DFT results

Crystal	Space group	Functional	Result
BiSb3SeTe5	#160	r2SCAN+D3(BJ)-ATM	V/N 32.6 Å³/atom
ScNbSe4	P2/c	WC	density of states N(E) averaged over approximately EF ± 0.4 eV 0.347 states/eV per atom
RbLi2CuS2	#139	r²SCAN	calculated lowest direct bandgap 3.344 eV
Au3InSb2	#139	r2SCAN+D4	calculated VBM–CBM gap 0.00 eV